Simulation summary

When Ni6As5Te3 (P-3m1) is calculated with r²SCAN, the V/N is 18.1 Å^3/atom.